Calculated properties

## Al3Ti in I4/mmm, No. 139, Ti_Al, site of multiplicity 4 and symmetry -4m2, D022 structure
PBEsol + dilute-defect thermodynamics results
remark: not checked against measurements
effective (Arrhenius) formation energy at 300 °C (stoichiometric crystal): 1.73 eV
effective (Arrhenius) formation energy at 300 °C (0.2 at.% excess Al): 3.00 eV
effective (Arrhenius) formation energy at 300 °C (0.2 at.% excess Ti): 0.45 eV

## RhSi in Pnma, No. 62, v_Si
RPBE + dilute-defect thermodynamics results
remark: the same calculation in r2SCAN missed its lab check on diffusion in compounds
effective (Arrhenius) formation energy at 300 °C (stoichiometric crystal): 1.96 eV
effective (Arrhenius) formation energy at 300 °C (0.2 at.% excess Rh): 0.45 eV
effective (Arrhenius) formation energy at 300 °C (0.2 at.% excess Si): 3.30 eV

## RuAl in Pm-3m, No. 221, Al_i, Al-Al dumbbell on Al's site, oriented about ⟨110⟩
RPBE + dilute-defect thermodynamics results
remark: not checked against measurements; uses lower magnetic states in which it wasn't relaxed
effective (Arrhenius) formation energy at 300 °C (stoichiometric crystal): 5.19 eV
effective (Arrhenius) formation energy at 300 °C (0.2 at.% excess Al): 4.66 eV
effective (Arrhenius) formation energy at 300 °C (0.2 at.% excess Ru): 5.72 eV

## W5Si3 in I4/mcm, No. 140, W_Si, site of multiplicity 8 and symmetry m.2m
PBEsol + dilute-defect thermodynamics results
remark: not checked against measurements
effective (Arrhenius) formation energy at 300 °C (stoichiometric crystal): 0.58 eV
effective (Arrhenius) formation energy at 300 °C (0.2 at.% excess Si): 2.09 eV
effective (Arrhenius) formation energy at 300 °C (0.2 at.% excess W): 0.00 eV

## Mo3Al in Pm-3n, interstitial Al, in an open site, not as a dumbbell, lowest such form found
r2SCAN + dilute-defect thermodynamics results
remark: not checked against measurements
effective (Arrhenius) formation energy at 300 °C (stoichiometric crystal): 7.26 eV
effective (Arrhenius) formation energy at 300 °C (0.2 at.% excess Al): 6.23 eV
effective (Arrhenius) formation energy at 300 °C (0.2 at.% excess Mo): 8.28 eV

## Al3V in I4/mmm, No. 139, Va_V, D022 structure
r2SCAN + dilute-defect thermodynamics results
remark: this method missed its lab check on diffusion in compounds; uses lower magnetic states in which it wasn't relaxed
effective (Arrhenius) formation energy at 300 °C (stoichiometric crystal): 1.36 eV
effective (Arrhenius) formation energy at 300 °C (0.2 at.% excess Al): 0.00 eV
effective (Arrhenius) formation energy at 300 °C (0.2 at.% excess V): 2.39 eV

## Al5W in P6322, No. 182, v_Al, site of multiplicity 2 and symmetry 3.2, lowest such form found
r2SCAN + dilute-defect thermodynamics results
remark: this method missed its lab check on diffusion in compounds
effective (Arrhenius) formation energy at 300 °C (stoichiometric crystal): 1.71 eV
effective (Arrhenius) formation energy at 300 °C (0.2 at.% excess Al): 1.95 eV
effective (Arrhenius) formation energy at 300 °C (0.2 at.% excess W): 1.41 eV

## Os2Al3 in I4/mmm, No. 139, v_Os
r2SCAN + dilute-defect thermodynamics results
remark: this method missed its lab check on diffusion in compounds; uses lower magnetic states in which it wasn't relaxed
effective (Arrhenius) formation energy at 300 °C (stoichiometric crystal): 1.86 eV
effective (Arrhenius) formation energy at 300 °C (0.2 at.% excess Al): 1.06 eV
effective (Arrhenius) formation energy at 300 °C (0.2 at.% excess Os): 2.66 eV

## Hf2Si in I4/mcm, No. 140, Hf_i, in an open site, not as a dumbbell, lowest such form found
RPBE + dilute-defect thermodynamics results
remark: not checked against measurements
effective (Arrhenius) formation energy at 300 °C (stoichiometric crystal): 7.27 eV
effective (Arrhenius) formation energy at 300 °C (0.2 at.% excess Hf): 6.06 eV
effective (Arrhenius) formation energy at 300 °C (0.2 at.% excess Si): 8.09 eV

## VSi2 in P6222, No. 180, Si_i, in an open site, not as a dumbbell, lowest such form found
PBEsol + dilute-defect thermodynamics results
remark: not checked against measurements
effective (Arrhenius) formation energy at 300 °C (stoichiometric crystal): 4.64 eV
effective (Arrhenius) formation energy at 300 °C (0.2 at.% excess Si): 3.59 eV
effective (Arrhenius) formation energy at 300 °C (0.2 at.% excess V): 5.34 eV

## Al2Ti in Cmmm, Ti on Al's site, site of multiplicity 2 and symmetry mmm, lowest such form found, with the a axis shorter than b
PBEsol + dilute-defect thermodynamics results
remark: not checked against measurements
effective (Arrhenius) formation energy at 300 °C (stoichiometric crystal): 1.11 eV
effective (Arrhenius) formation energy at 300 °C (0.2 at.% excess Al): 2.23 eV
effective (Arrhenius) formation energy at 300 °C (0.2 at.% excess Ti): -0.01 eV

## Zr2Si in I4/mcm, No. 140, Zr_Si
PBEsol + dilute-defect thermodynamics results
remark: not checked against measurements
effective (Arrhenius) formation energy at 300 °C (stoichiometric crystal): 3.05 eV
effective (Arrhenius) formation energy at 300 °C (0.2 at.% excess Si): 5.49 eV
effective (Arrhenius) formation energy at 300 °C (0.2 at.% excess Zr): 0.00 eV

## Al3Li in Pm-3m, No. 221, Li_i, in an open site, not as a dumbbell, lowest such form found
RPBE + dilute-defect thermodynamics results
remark: not checked against measurements
effective (Arrhenius) formation energy at 300 °C (stoichiometric crystal): 2.14 eV
effective (Arrhenius) formation energy at 300 °C (0.2 at.% excess Al): 2.18 eV
effective (Arrhenius) formation energy at 300 °C (0.2 at.% excess Li): 2.10 eV

## Pd2Al3 in P-3m1, No. 164, Al_i, in an open site, not as a dumbbell, lowest such form found
RPBE + dilute-defect thermodynamics results
remark: not checked against measurements
effective (Arrhenius) formation energy at 300 °C (stoichiometric crystal): 0.53 eV
effective (Arrhenius) formation energy at 300 °C (0.2 at.% excess Al): 0.33 eV
effective (Arrhenius) formation energy at 300 °C (0.2 at.% excess Pd): 0.87 eV

## Pt2Si in I4/mmm, No. 139, v_Pt
r2SCAN + dilute-defect thermodynamics results
remark: this method missed its lab check on diffusion in compounds
effective (Arrhenius) formation energy at 300 °C (stoichiometric crystal): 1.16 eV
effective (Arrhenius) formation energy at 300 °C (0.2 at.% excess Pt): 1.74 eV
effective (Arrhenius) formation energy at 300 °C (0.2 at.% excess Si): 0.20 eV

## Al2La in Fd-3m, No. 227, Al_La
r2SCAN + dilute-defect thermodynamics results
remark: not checked against measurements
effective (Arrhenius) formation energy at 300 °C (stoichiometric crystal): 1.73 eV
effective (Arrhenius) formation energy at 300 °C (0.2 at.% excess Al): 0.00 eV
effective (Arrhenius) formation energy at 300 °C (0.2 at.% excess La): 3.82 eV